Computed values

r2SCAN predicts that FeCoB (space group Fmmm) has a magnetic moment of 1.19 μB/atom. PBEsol predicts that a (110)-oriented TiWV2 surface (space group No. 225) (4.3 Å thick film) has a density of states within about 0.2 eV of the Fermi level of 1.666 states/eV per atom. PBEsol gives a (10-10) slab of InSb (ca. 12 Å thick, outermost antimony exchanged for phosphorus) an ionization potential of 4.94 eV. Experiment gives bulk PdSb2 (Pa-3) a band gap of 0 eV (a metal, no gap). HSE03 gives a (001)-oriented PdSb2 surface (space group No. 15) (12.0 Å thick film) a calculated band gap of 0.00 eV. PBEsol gives a (100)-oriented Mn2Ba2OSe2F2 surface (space group No. 139) (6.4 Å thick film) a surface energy of 0.71 J/m2. SevenNet-l3i5+D3(BJ) (machine-learned potential) gives TiGe2O6 (space group No. 5) a bulk modulus of 22 GPa. WC predicts that ZnMgO2 (space group No. 123) (remark: doubtful: it includes the strain energy of another functional's geometry) has an energy of mixing from MgO and ZnO in the Fm-3m structure of -9.175 meV/atom. r2SCAN gives a (101)-oriented MnSi2 surface (space group No. 140) (3.6 Å thick film) (remark: doubtful: it includes the strain energy of another functional's geometry) a surface energy of 1.67 J/m2.